Pt6SnZr in Fm-3m, cubic by TPSS (remark: doubtful: it includes the strain energy of another functional's geometry) -> alloy formation enthalpy from the Pm-3m parent compounds ZrPt3 and SnPt3 30.40 meV atom⁻¹